Computed values

[transition-state theory on r2SCAN+rVV10] bare Cu(111) slab, reaction Hf(NMe2)4 → C8H23HfN4* + H* (by C-H scission; Hf(NMe2)4 = tetrakis(dimethylamido)hafnium) at a full inhibitor layer of diethyl sulfide (bound by Et2S → C4H9S* + ½ H2; 2.7 per nm²), 1.48 nm² cell, gas at 10 Pa (remark: not checked against measurements; a product has no bond to the surface, and might desorb; assumes that the H is carried off; the inhibitors move aside, over an unknown barrier; with estimated vibrations): log10 of the net rate per site in s⁻¹ at 150 °C, for this reaction in the absence of competing ones = -15.4, log10 of the net rate per site in s⁻¹ at 250 °C, for this reaction in the absence of competing ones = -13.5, log10 of the net rate per site in s⁻¹ at 350 °C, for this reaction in the absence of competing ones = -12.2
[r2SCAN+rVV10//rev-vdW-DF2] reaction Pt(CH3)2(cod)* → Pt(CH3)(cod)* + CH3* on Si-terminated PtSi(011) (axes b < a < c), cod: 1,5-cyclooctadiene (remark: the same calculation in rev-vdW-DF2 missed its lab check; it probably has a faster way to split; DFT didn't follow the whole path): activation energy (E_a) relative to the adsorbed reactant state = 0.42 eV, saddle-point energy with respect to the gaseous reactant = -2.07 eV
[r2SCAN+rVV10] slab model of the orthorhombic Pca21 HfO₂ (001) surface (free-standing, 6 cation layers), polar axis c, 1×2 cell, with 2 × (OH⁻ added on the positive face and H⁺ added on the negative face) per 52 Å² cell (remark: not checked against measurements; sensitive to the arrangement of H; the k-mesh can miss a band edge): electron affinity from the bulk CBM at the positive polar surface = 1.87 eV, depth of the bulk conduction band minimum below the vacuum level of the negative polar face = 0.79 eV
[harmonic transition-state theory on optB88-vdW//rev-vdW-DF2] *CH₂N → *CH₂ + *N over Ru(101̄1) (remark: the same calculation in rev-vdW-DF2 missed its lab check on barriers): log10 of the forward rate constant in s⁻¹ at 200 °C = 1.3, log10 of the forward rate constant in s⁻¹ at 300 °C = 3.4, log10 of the forward rate constant in s⁻¹ at 400 °C = 4.9, log₁₀(k_−1/s⁻¹), reverse step, per site with θ = 1 for each reacting adsorbate, T = 300 °C = -1.5